{"formula": "Si", "sg": "Ia-3", "xc": "SCC-DFTB (tight binding)", "bulk modulus [GPa]": 101, "observed": "bulk modulus = 117 GPa (Si-III (bc8), pressure derivative fixed at 5, compression)"}
{"formula": "rutile FeF2", "sg": "P42/mnm", "xc": "CHGNet 0.3.0 (machine-learned potential)", "bulk modulus [GPa]": 67, "observed": "bulk modulus = 100 GPa"}
{"formula": "LiNaO₆Ta₂", "sg": "R32", "xc": "MACE-MPA-0 (machine-learned potential)", "bulk modulus [GPa]": 140}
{"formula": "CdO₄Zn₃", "sg": "Cm", "xc": "SevenNet-0 (machine-learned potential)", "bulk modulus [GPa]": 122}
{"formula": "CHf₂N₂Ti", "sg": "Imm2", "xc": "PET-OMat-S (machine-learned potential)", "bulk modulus [GPa]": 245}
{"formula": "Ca₂H₆Ru", "sg": "Fm-3m", "xc": "DFT-PBE", "bulk modulus [GPa]": 57}
{"formula": "Rb2ZnPtCl6", "sg": "P-3m1", "xc": "SevenNet-l3i5 (machine-learned potential)", "bulk modulus [GPa]": 17}
{"formula": "Cl₆GaTi", "sg": "R3", "xc": "rVV10", "bulk modulus [GPa]": 21}
{"formula": "CoMo₂Ni₂", "sg": "I4mm", "xc": "MACE-MPA-0 (machine-learned potential)", "bulk modulus [GPa]": 207}
{"formula": "Hf3TiSi4", "sg": "Cmmm", "xc": "MACE-MPA-0 (machine-learned potential)", "bulk modulus [GPa]": 109}
{"formula": "Nb₃Pb₂Ta₃", "sg": "R32", "xc": "PET-OMAD-S (machine-learned potential)", "bulk modulus [GPa]": 159}
{"formula": "CoPZr", "sg": "F-43m", "xc": "WC", "bulk modulus [GPa]": 182}
{"formula": "BaLi₂Se₄Sn", "sg": "I-42m", "xc": "PET-OMat-S (machine-learned potential)", "bulk modulus [GPa]": 30}
{"formula": "BaCaTi2O6", "sg": "P4mm", "xc": "rigid-ion Morse (force field)", "remark": "doubtful: it relaxed to a cell whose proportions differ from the given one's by over 8%", "bulk modulus [GPa]": 169}
{"formula": "FeIr₂Sn₃", "sg": "Cmmm", "xc": "MACE-MPA-0 (machine-learned potential)", "bulk modulus [GPa]": 137}
{"formula": "AlC₂Hf₃", "sg": "P6₃/mmc", "case": "using the Ti₃AlC₂ cell parameters", "xc": "DFT-r2SCAN", "bulk modulus [GPa]": 324}